otherwise H-terminated Si(001)-2×1, band of the rock of SiH3 bonded to Si (2 modes per cell) at the reacting site after the step Si2H6(g) → SiH3* + SiH3* (at the two atoms of one dimer (bare Si and bare Ge)), lateral cell size 2.4 nm² | DFT-PBEsol (remark: not checked against measurements; the product may have lower forms; rough, from few k-points) | infrared intensity (per cell, summed over both in-plane directions) 9.8 km/mol
α-cristobalite SiO2(101) with 4.9 single silanols per nm², band of the bend of OH bonded to Si (the highest in wavenumber of 3 such; one mode per cell) at the reacting site after the step O-H* + SiMe2(NMe2)2 → O-SiMe(NMe2)2* + CH4, 1.6 nm² cell | r2SCAN+rVV10 (remark: not checked against measurements; the product may have lower forms) | infrared intensity (per cell, field normal to the surface) 55 km/mol